monoclinic Cr2PdTe4 [C2/m, #12] by PET-OMat-S (machine-learned potential) (remark: not the ground state; without LO-TO splitting) → ω_max(Γ) 208 1/cm
orthorhombic Ga2Mg5La [Immm, #71] by SevenNet-0 (machine-learned potential) (remark: without LO-TO splitting) → ω_max(Γ) 229 1/cm